DFT results

hexagonal GaN, defect pair of substitutional Mn on the Ga site and substitutional Sn on the Ga site, charge +1, spin 2, about C1 symmetry, nucleus: Mn with 4 N at 1.94 to 2.06 Å, part of the defect and with the most spin | HSE06 hybrid DFT (remark: transition-metal guests' couplings missed their lab check; the orbital term is left out, and may be large) | smallest-magnitude principal value of the ⁵⁵Mn hyperfine tensor -45.2 MHz | manganese-55 hyperfine tensor eigenvalue with the second-largest absolute value -106 MHz | ⁵⁵Mn principal hyperfine coupling constant (largest in magnitude) -127 MHz | core-polarisation part of the ⁵⁵Mn Fermi contact term -235 MHz
hydrogen-terminated silicon (100)-(2×1) with one hydrogen atom at each end of every dimer, band of the C-N stretch of N bonded to C and Mo (mixed with the symmetric Mo-N stretch of N bonded to C and Mo; the highest in wavenumber of 3 such; one mode per cell) at the reacting site after the step Si-H* + Mo(NtBu)2(NMe2)2 → Si-Mo(NtBu)2(NMe2)* + HNMe2, 1.2 nm² cell | rev-vdW-DF2 (remark: the product may have lower forms) | harmonic vibrational wavenumber ν̃ 1220 cm-1
bare (0001)-oriented β-Si₃N₄ surface, C atom (bonded to 2 F and 2 C; C-F 1.31 to 1.42 Å, C-C 1.57 Å) of intact adsorbed octafluorocyclobutane, coverage 0.67 per nm² | r²SCAN+rVV10 (remark: the surface is metastable, as it has a lower form; at best metastable, as a reacted form is lower) | z coordinate relative to the highest non-hydrogen atom of the slab without adsorbate 2.2 Å
diamond(111) with a full monolayer of H on the top C atoms, one each, etch step (*C)3CH + Br(g) → (*C)3C• + HBr(g) (Br• taking H), 0.88 nm² cell | r²SCAN+rVV10 (remark: not checked against measurements; the gas has taken charge in one state, which semilocal DFT tends to put too low; without the halogen atom's spin-orbit coupling) | adsorption energy of the reactant in the initial state, negative when bound -1.04 eV